Simulation summary

the oxygen vacancy near the interface between Al2O3 and In-terminated InP(001) (3.5 Å into the amorphous Al2O3 from interface 1, the upper cation-terminated (001) face of InP against Al2O3, at a site bonded to 3 Al) was studied in HSE06 (remark: one site in one model; shallow levels aren't counted; includes a wider rearrangement of the stack; a lower structure may be missing), where its q (E_VBM ≤ EF ≤ E_CBM, InP) equals 2 e.